First-principles data

- gas-phase dissociative ionization e⁻ + SnMe(vinyl) → Sn(vinyl) + CH3⁺ + 2 e⁻: r2SCAN-D4//ωB97X-D3(BJ) (remark: not checked against measurements) 0 K thermochemical threshold energy 12.33 eV